1. Ag2Ge4As3P3 (space group P1): MS0 (remark: doubtful: it includes the strain energy of another functional's geometry) excess enthalpy over a mechanical mixture of Cc AgGe2P3 and Cc AgGe2As3 17.55 meV atom⁻¹